Compound; Symmetry; Method; Remark; me* [m₀]
CsTl2NbTe2Se2; Fmm2; DFT (PBEsol); doubtful; 0.44
Sc2AsPO6; R3m; WC; doubtful; 2.30